amorphous In-Zn oxide (In:Zn = 5:1), O atom (bonded to 3 In and 1 Zn; 2.49 Å from the defect) at an O vacancy holding two H (charge +2; as one H on metal and a hydroxyl; the missing O was bonded to 3 In; nearest metals In at 2.0 Å, In at 2.1 Å, In at 2.3 Å, Zn at 3.4 Å and In at 3.6 Å); HSE06 on r²SCAN geometries (remark: such values missed their lab check; a learned potential made the glass); electric quadrupole coupling constant C_Q of the O-17 nucleus: -2.86 MHz
amorphous In-Ga-Zn oxide (In:Ga:Zn = 5:1:3), O atom (bonded to 3 In and 1 Zn; 2.56 Å from the defect) at interstitial H (charge +1; as a hydroxyl; nearest metals Zn at 2.3 Å, Zn at 2.4 Å, Zn at 2.6 Å, In at 2.8 Å and Zn at 3.0 Å); LAK on r²SCAN geometries (remark: such values missed their lab check; a learned potential made the glass); electric quadrupole coupling constant C_Q of the O-17 nucleus: -2.43 MHz
amorphous In-Ga-Zn oxide (In:Ga:Zn = 5:1:6), O atom (bonded to 1 Ga and 2 Zn at 1.84 to 2.03 Å), defect-free, quenched sample 7; DFT (r2SCAN) (remark: such values missed their lab check; a learned potential made the glass); electric quadrupole coupling constant C_Q of the O-17 nucleus: 2.45 MHz; electric field gradient asymmetry parameter: 0.52
a-InGaZnO (In:Ga:Zn = 2:1:3), O atom (bonded to 1 In and 2 Ga; 2.96 Å from the defect) at an O vacancy holding one H (charge -1; as H on metal; the missing O was bonded to 1 In and 3 Zn; nearest metals In at 1.6 Å, Zn at 2.0 Å, Zn at 2.0 Å, Zn at 2.2 Å and Zn at 3.1 Å); DFT (r2SCAN) (remark: such values missed their lab check; a learned potential made the glass; it may ionize in a larger cell; metals trap two of the electrons, and in HSE06 such forms are almost never as stable as charge +1); electric quadrupole coupling constant C_Q of the O-17 nucleus: 4.37 MHz; electric field gradient asymmetry parameter: 0.38